Calculated properties

TiGeSiO$_6$ in P2, monoclinic
functional: r²SCAN
V/N: 16.6 Å^3/atom